Computed values

With M11, we obtain for N substituting for P (site 1 of 2) in B7P2As3Sb2 (R3m) (1 in 6) a calculated largest E_g near the Fermi energy of 4.690 eV and a calculated energy gap between occupied and unoccupied states of 4.690 eV.